Calculated properties

When GaScO3 (No. 161) (-3% strain applied along the [0001] axis) is calculated with DFT-PBE, the electron band mass is 0.53 m₀. When Fe9CaSi2 (No. 141) is calculated with DFT-PBE, the net magnetization is 1.56 Bohr magnetons per atom. We ran PBE+D3(BJ) on Ge4S6TeSe (Pm) (on the lattice of Sn4S6TeSe) and found that its electronic DOS in a window of about ±0.4 eV centered on the Fermi energy is 0.287 states/eV per atom. We ran CHGNet 0.3.0 (machine-learned potential) on La3Ti2N3O4 (I-4m2) (-3% biaxial strain in the (001) plane) and found that its average volume per atom is 13.1 Å³/atom.